Computed values

PBE gives Hf4TiSnSiGeO16 [Pmmm] (remark: doubtful: the cell and its end members may not have kept one structure) an energy of mixing ΔE_mix (reference states: Hf4Sn2SiGeO16 and Hf4Ti2SiGeO16, both in space group Pmmm) of 6.228 meV/atom.